Computed values

[rVV10] monoclinic C5H13Cl3N2Cd in #4 (remark: doubtful): mh* (harmonic average over directions) = 3.030 m_e
[BEEF-vdW] tetragonal KHBr2 in #140: mh* (harmonic average over directions) = 1.270 m_e, Hill shear modulus = 6.36 GPa, Hill Young's modulus EH = 16.17 GPa, elastic constant C11 = 22.24 GPa, elastic constant C12 = 12.47 GPa
[r²SCAN] rhombohedral Rb2K2CdBi2 in #166, (10-10) in-plane biaxial strain of +2% (remark: doubtful): mh* (harmonic average over directions) = 1.326 m_e
[LAK] tetragonal Sr3AsClBr2 in #123: mh* (harmonic average over directions) = 0.449 m_e
[TASK] triclinic C6H8O4 in #1, pressurized to 2 GPa (remark: doubtful): mh* (harmonic average over directions) = 3.906 m_e
[GGA-PBEsol] rhombohedral InAl6P7 in #160: mh* (harmonic average over directions) = 0.387 m_e
[GGA-PBEsol] monoclinic BaSbO3 in #12, uniaxially strained by +2.25% along [001], zero transverse strain (remark: doubtful): mh* (harmonic average over directions) = 0.646 m_e
[GGA-PBEsol] GaAlSTeSe in P1, -1% biaxial strain in the (100) plane: mh* (harmonic average over directions) = 0.487 m_e, median of the energy distribution of optical transitions = 4.771 eV, E_strained − E_unstrained = 1.437 meV/atom, ⟨σ∥⟩ (tension positive) = -0.770 GPa
[r²SCAN] monoclinic Na2MgZrSeS3 in #12, C2/m site ordering, fraction of unlike pairs = 50%: mh* (harmonic average over directions) = 0.621 m_e, E − E(Pm ordering) = -5.109 meV/atom
[r²SCAN] YSc2In2N5 in C2/m: mh* (harmonic average over directions) = 0.573 m_e, E − E(Imm2 ordering) = -5.449 meV/atom
[GLLB-SC] orthorhombic ordered SrSe0.25Te0.75 in #65: mh* (harmonic average over directions) = 0.457 m_e
[GGA-PBEsol] LaYbSe2S in Cmc21, +2.25% uniaxial strain along [010], other dimensions held (remark: 4f levels left out): mh* (harmonic average over directions) = 0.490 m_e, E_strained − E_unstrained = 3.234 meV/atom, uniaxial tensile stress (negative in compression) = 1.908 GPa
[r²SCAN] rhombohedral Pb4GeSe3Te2 in #166 (remark: doubtful): mh* (harmonic average over directions) = 0.114 m_e
[GGA-PBEsol] monoclinic ordered In0.125Al0.875As0.875P0.125 in #8, (100) in-plane biaxial strain of -3%: mh* (harmonic average over directions) = 0.260 m_e, E_strained − E_unstrained = 21.37 meV/atom, ⟨σ∥⟩ (tension positive) = -5.061 GPa
[r²SCAN] trigonal NaLiZnS2 in #156, (0001) in-plane biaxial strain of +1.5%: mh* (harmonic average over directions) = 0.792 m_e, E_strained − E_unstrained = 2.906 meV/atom, ⟨σ∥⟩ (tension positive) = 1.664 GPa
[r²SCAN] rhombohedral Al7P4Sb3 in #146, (11-20) in-plane biaxial strain of -2%: mh* (harmonic average over directions) = 0.349 m_e, E_strained − E_unstrained = 9.200 meV/atom, ⟨σ∥⟩ (tension positive) = -3.126 GPa